(001) monoclinic Mn5Co2 surface (C2/c), d_slab = 12.4 Å by DFT (PBEsol) (remark: doubtful) => magnetization M 0.05 Bohr magnetons per atom